HfTiO4 (P21), (001) surface, 10.1 Å film
functional: MS2
electron affinity: 1.61 eV

In2AlSb2As (P3m1), (11-20) surface, 6.6 Å film
functional: PBEsol
electron affinity: 4.67 eV